Computed values

In2MgGeN4 (No. 121), point defect Cu_Mg, site fraction 1/5 | GGA-PBEsol | substitution energy E_sub: 3.50 eV
Zn2Pd5La5 (No. 12), point defect V_Zn[0], periodic cell with 36 atoms | r²SCAN | density of states N(E) averaged over approximately EF ± 0.4 eV: 0.653 states/eV per atom
CaVAs2O8 (C2/m), (100) surface, 12.0 Å film | r²SCAN (remark: doubtful: it includes the strain energy of another functional's geometry) | surface energy σ: 0.95 J m⁻²
In5NP2Sb2 (No. 160), (11-20) face, slab thickness = 8.4 Å | HSE | calculated lowest direct band-gap energy E_dir: 0.960 eV
ZnAu2Mg3 (No. 123), (110) face, slab thickness = 11.7 Å | GGA-PBEsol | surface energy σ: 0.90 J m⁻²
Y5ScAl4 (P4/mmm), (110) surface, 5.0 Å film | BEEF-vdW | work function Φ: 3.26 eV
lanthanum diantimonide (No. 14), (010) face, slab thickness = 14.5 Å | GGA-PBEsol | calculated band-gap energy: 0.00 eV [measured: bulk LaSb2 (Cmce): band gap = 0 eV (a metal, no gap)]
Au2Pd3Ca (No. 166), (0001) face, slab thickness = 14.0 Å | r²SCAN | surface energy σ: 1.10 J m⁻²
Mg5YPt (Cmcm), Cd substituting for Mg (10-fold site), 1 in 30 | AM05 (remark: doubtful: it includes the strain energy of another functional's geometry) | substitution energy E_sub: -0.27 eV
SnPb4Se5 (No. 71), (100) face, slab thickness = 8.6 Å | GGA-PBEsol | calculated band-gap energy: 0.81 eV
Sc2TeSe (R3m), I substituting for Te, 1 in 7 | r2SCAN+SOC | density of states N(E) averaged over approximately EF ± 0.4 eV: 0.571 states/eV per atom
SnZnCdO4 (No. 51) | r²SCAN | calculated largest eigenvalue gap in the neighborhood of the Fermi level: 1.064 eV | calculated energy gap between occupied and unoccupied states: 1.064 eV